Computed values

| crystal | space group | system | functional | calculated smallest direct gap [eV] |
|---|---|---|---|---|
| WSeTe | P6_3mc | -1.5% biaxial strain in the (0001) plane | HSE06@PBE | 1.827 |